Simulation summary

* alpha-Ga2O3 in R-3c: DFT (LDA) calculated widest gap near the Fermi level 2.808 eV, calculated gap between filled and empty levels 2.808 eV [lab value: band gap = 5.1 eV (α, corundum)]
* (001) TiMoSi4 surface in C2/m, 7.1 Å thick: HSE03 work function 4.3 eV
* NdP in Fm-3m, (001) surface, 11.5 Å film: DFT-r2SCAN (remark: doubtful: the cell isn't fully relaxed) electron affinity 3.9 eV
* V4CrMn in P4/mmm, neutral Cr on the vanadium site (Cr_V) (next to 4 Cr, 1 Mn and 9 V), 24-site supercell, all Δμ = 0 relative to the elemental phases: DFT (LDA) (remark: doubtful: it includes the strain energy of another functional's geometry) formation energy 0.1 eV
* (100) La3Cu2Sn2 surface in Immm, 4.4 Å thick: r2SCAN+D3(BJ)-ATM density of states within about 0.2 eV of the Fermi level 0.616 states/eV per atom, spin polarisation near the Fermi level 45.13 %, largest spin moment on one atom 0.076 μB
* K2CuNbS4 in Fddd, Cu-site Pb (Pb_Cu), 1 in every 4 substituted: GW (G₀W₀@r2SCAN) calculated gap between filled and empty levels 1.519 eV
* CdHg4Zn2Te7 in Imm2, Sb substituting for Te (site 3 of 7), 1 in 14: DFT-r2SCAN calculated gap between filled and empty levels 0.000 eV
* CdHg2S3 in Cmc21: DFT-PBEsol volume 25 Å³/atom
* V2SnO6 in P-31m, neutral Sn interstitial (Sn_i), supercell size: 27 atoms: r2SCAN+rVV10 density of states within about 0.4 eV of the Fermi level 0.261 states/eV per atom, spin polarisation near the Fermi level 88.93 %, net spin moment of the cell 10 μB, largest spin moment on one atom 1.512 μB
* Mo4Rh5Zn in P4/mmm, (101) surface, 10.8 Å film: DFT-r2SCAN work function 4.2 eV
* ordered Zr0.5Ti0.5Se2 in P2/m, Zr-site Al (Al_Zr), 1 in every 4 substituted: r2SCAN+D3(BJ) substitution energy 2.8 eV
* PdAg3 in Pmmn, neutral Ag on the Pd site (Ag_Pd), supercell size: 32 atoms: DFT-r2SCAN density of states within about 0.4 eV of the Fermi level 0.258 states/eV per atom